DFT results

bare Ru(0001), reaction RuO4 → RuO3* + O* at a full inhibitor layer of pyridine (bound by pyridine → pyridine*; 2.5 per nm²), 1.57 nm² cell, gas at 10 Pa / transition-state theory on optB88-vdW//r2SCAN+rVV10 (remark: not checked against measurements; an unconfirmed saddle; its electronic state is in doubt; other bonds change too; with estimated vibrations) / log10 of net reaction events per site per second at 150 °C, disregarding competing reactions: 4.3 / log10 of net reaction events per site per second at 250 °C, disregarding competing reactions: 4.3 / log10 of net reaction events per site per second at 350 °C, disregarding competing reactions: 4.2
non-crystalline InGaZnO4 formed by cooling at 3 kelvin per picosecond, Ga atom (bonded to 4 O; 2.16 Å from the defect) at an O vacancy (charge +2; the missing O was bonded to 1 In, 1 Ga and 1 Zn; nearest metals Ga at 2.2 Å, In at 2.3 Å, Zn at 2.3 Å, Zn at 2.7 Å and Zn at 3.2 Å) / r2SCAN (remark: not checked against measurements; a learned potential made the glass; without the cell's charged background, about 0.2 eV higher per unit of positive charge; with the core hole its sign may differ) / Ga 1s XPS binding energy shift (initial-state approximation) referenced to the mean of all Ga sites in the defect-free film: 0.67 eV / Ga 1s binding energy shift without final-state effects, relative to the same atom in the absence of the defect: 0.67 eV
unsupported 6-cation-layer (100) slab cleaved from ferroelectric o-Hf0.5Zr0.5O2 (Pca21), c as the polar axis, Hf and Zr alternating plane by plane, each face of the 26 Å² slab cell carrying 1 × (NH instead of O) / one-shot HSE06 on r2SCAN+rVV10 orbitals and geometries (remark: not checked against measurements; sensitive to the arrangement of H; the k-mesh can miss a band edge) / ionization potential E_vac − E_VBM at the positively polarized surface: 6.10 eV / IP (P⁻ surface): 6.32 eV / electron affinity E_vac − E_C on the side with positive bound polarization charge: 2.08 eV / electron affinity (negative polarization face): 2.30 eV / calculated band gap E_g (counting any surface states): 4.02 eV
the reaction Mo(CH3NCH2)(N(CH3)2)3* → Mo(N(CH3)2)3* + CH3NCH2* on Mo(110) / r2SCAN+rVV10//rev-vdW-DF2 (remark: this method puts whole depositions too far uphill) / Δ_rE for separately adsorbed species: -1.18 eV
one Nb atom on free-standing pristine hexagonal bilayer SiO2 / r2SCAN+rVV10 (remark: this method missed its lab check) / E_sheet + E_free atom − E_sheet+atom at the most stable site: 1.02 eV / energy at the penetration transition state, referenced to the free atom: 0.22 eV / adsorption energy at the most stable site relative to bulk Nb, negative if more stable than the bulk: 5.74 eV / E_f of the penetration transition state (μ_Nb = bulk Nb): 6.98 eV
Ag6 cluster on Ta(110), most stable three-dimensional or standing geometry / r2SCAN+rVV10 / min. d(Ag–Ag), intracluster: 2.69 Å / d_min to surface Ta: 2.74 Å / cluster charge by Bader (QTAIM) partitioning: -1.89 e / total Hirshfeld spin moment of the cluster: 0.0 μ_B / adhesion energy relative to the free cluster frozen in its supported geometry (positive = bound): 11.74 eV
bare monoclinic HfO2(001), ordered monolayer of the carboxylic acid C13H26O2 (R-COOH → RCOO* + H*, R = dodecyl, H* on a surface anion), 2.53 molecules per nm², 2 per cell / rev-vdW-DF2 (remark: not checked against measurements; includes a rearrangement of the surface) / energy of reaction per attached molecule starting from the unfunctionalised substrate and the gas (negative if downhill): -3.43 eV / ΔE_rxn per unit area (vs uncoated surface + gas, negative if exothermic): -8.7 eV/nm²
surface-hydroxylated m-ZrO2(-111) (4.5 OH_br/nm²), C atom (in C9H17N2O3Zr; bonded to 3 H and N; one of 4 alike) of the adsorbed product of the step O-Zr(C5H5)(NMe2)2* + O3 → O-Zr(NMe2)2(C5H5O3)* (earlier: ZrCp(NMe2)3 binds at O-H and loses NMe2 as HNMe2), adsorbate coverage of 0.75 per nm² / r2SCAN ΔSCF on r2SCAN+rVV10 geometries (remark: not checked against measurements; the product may have lower forms) / ΔBE(C 1s) relative to C bound to 3 H and N in CpZr(NMe2)3 vapor: -0.92 eV / initial-state part of the C 1s shift (relative to C bonded to 3 H and N in gaseous ZrCp(NMe2)3): 0.22 eV / final-state (screening) part of the C 1s shift (relative to C bonded to 3 H and N in gaseous ZrCp(NMe2)3): -1.14 eV
polar orthorhombic (Pca21) ZrO2 with Ba on 3.12% of the cation sites and compensating vacancies on 1.56% of the O sites, polar-phase (111) in-plane lattice, ε_∥ = -1%, this phase in its lowest-energy epitaxial orientation, single quasirandom Zr31BaO63 supercell / HSE06 on r2SCAN+rVV10 geometries (remark: not checked against measurements) / film energy relative to the polar orthorhombic phase (Pca2_1) film: 0.0 meV per formula unit
tin-doped HfO2, antipolar orthorhombic phase (Pbca), dopant concentration 3.12% of cation sites, zero stress, one Hf31SnO64 special quasirandom structure (SQS) / LDA (remark: not checked against measurements) / relative energy with respect to the ferroelectric Pca2_1 phase: -18.2 meV per formula unit
gas-phase dissociation Nb(NtBu)(OH)2⁻ → Nb(NtBu)(OH)⁻ + OH / ωB97M-V//ωB97X-D3(BJ) (remark: not checked against measurements; a ground state's spin is unsure) / dissociation energy (T = 0 K): 5.28 eV
bare W(110), reaction SiH2(NEt2)2 → SiH(NEt2)2* + H* (SiH2(NEt2)2 = bis(diethylamino)silane) at a full inhibitor layer of aniline (bound by aniline → C6H6N* + ½ H2; 2.0 per nm²), less one molecule per cell,, 1.48 nm² cell / r2SCAN+rVV10 (remark: not checked against measurements) / TS energy relative to separated reactants: -3.91 eV / reaction barrier from the adsorbed state: 0.18 eV / TS energy on the inhibited surface relative to that on the uninhibited surface, each at its best site: 0.04 eV / ΔE_rxn (separated reactants → adsorbed products): -4.08 eV
4H-SiC, N-O pair (N_i–O_i), 4H polytype, charge 0, spin 1/2, about Cs symmetry, nucleus: O with 1 C at 1.36 Å and 3 Si at 1.81 to 2.10 Å, part of the defect, 2.11 Å from the atom with the most spin / r2SCAN on HSE06 geometries (remark: this charge is never the stable one; in a test radical the isotropic part was over 25% off the all-electron value) / ¹⁷O isotropic hyperfine coupling constant: -10.4 MHz / ¹⁷O axial hyperfine parameter b with A∥ = a + 2b: -15.7 MHz
corundum (Al2O3), Zr replacing Al, q = +1 / r2SCAN (remark: such values missed their lab check) / mean initial-state O 1s binding energy shift of 3 atoms at 2.0 Å from the defect centre, relative to the pristine crystal: 0.91 eV / mean initial-state O 1s binding energy shift of 3 atoms at 2.1 Å from the defect centre, relative to the pristine crystal: 0.66 eV / mean initial-state O 1s binding energy shift of 3 atoms at 3.2 Å from the defect centre, relative to the pristine crystal: 0.49 eV
SiO2 on Si(001) (model 3), O vacancy (charge 0; 2.7 Å into the amorphous SiO2 from the interface; nearest its centre are Si at 1.2 Å, Si at 1.5 Å and O at 2.1 Å) in a stack / PBEsol on HSE06 geometries (remark: atoms' shifts narrowly missed their lab check; one small model of the interface) / initial-state Si 2p BE with the defect minus that without it, for one atom 1.2 Å from the defect center: -0.13 eV / initial-state Si 2p BE with the defect minus that without it, for one atom 1.5 Å from the defect center: -0.18 eV / initial-state O 1s BE with the defect minus that without it, for one atom 2.1 Å from the defect center: 0.05 eV / defect-induced initial-state O 1s binding-energy shift for one atom 2.4 Å from the defect center (lower-valued of 2 site types at that distance): 0.03 eV / defect-induced O 1s core-level binding energy shift (initial-state approximation, single atom at 2.4 Å from the defect centre, higher-valued of 2 groups there): 0.10 eV / initial-state O 1s BE with the defect minus that without it, for one atom 2.5 Å from the defect center: -0.06 eV
amorphous Si2N2O with 1.7 NH2, 3.4 OH and 3.4 NH per nm², surface N atom (bonded to 2 H and 2 Si; donating an H bond to N, donating an H bond to O; 2.1 Å below the adsorbate-free surface's top heavy atom) beside reacted hexafluoroacetylacetone (enol) (split into C5HF6O2 (with no bond to the surface) and H (on N)), adsorbate coverage of 0.85 per nm² / r2SCAN ΔSCF on r2SCAN+rVV10 geometries (remark: its lab check passed, but had no case like this; one small patch, and a learned potential made the glass; the surface is metastable, as it has a lower form; other products may be lower) / N 1s core ionization energy (relative to the vacuum level of the surface with no adsorbate, calibrated using one experimental peak): 404.10 eV / N 1s core-level shift with respect to the substrate line: 1.90 eV / N 1s CLS in the initial-state approximation, relative to the substrate peak: 1.45 eV / N 1s final-state shift vs. the substrate line: 0.45 eV